TlNbO₄ (space group P2/c, monoclinic); TASK; calculated lowest direct bandgap: 3.239 eV
hexagonal osmium diboride; PET-OMAD-S (machine-learned potential); heat of formation: -0.23 eV atom⁻¹
Rb₂KTlBr₄ (space group P2/m, monoclinic); LDA; lowest optical-branch frequency at the BZ center (negative for an imaginary mode): 27.42 cm-1; average high-frequency dielectric constant: 3.265; n_avg (long-wavelength limit, mean over directions): 1.807
Hf₃STe₃Se₂ (space group P1, triclinic); rVV10; cell volume per atom: 28.6 A^3/atom
CsBaN₃O₆ (space group R3, rhombohedral); PBEsol; heat of formation: -1.11 eV atom⁻¹
Al₄N₃P (space group Pm, monoclinic); r2SCANh; calculated band gap: 1.62 eV
Rb₂Li₂TeSe (space group Imma, orthorhombic), under uniaxial strain of +2% in the [001] direction; PBEsol; low-frequency dielectric constant: 9.0
sulphur dioxide (SO₂) (space group Aea2, orthorhombic); HSE06+D3(BJ); calculated band gap: 4.33 eV
K₂BaTa₂O₇ (space group I4/mmm, tetragonal); r2SCAN+SOC; cell volume per atom: 14.7 A^3/atom
In₂Te (space group Cmcm, orthorhombic); r²SCAN; d_max from Te to its first coordination shell: 3.190 Å
Sc₅P₄As (space group Immm, orthorhombic); PBEsol; heat of formation: -1.53 eV atom⁻¹
Ba₂AgSb (space group R3m, rhombohedral); AK13; calculated band gap: 1.67 eV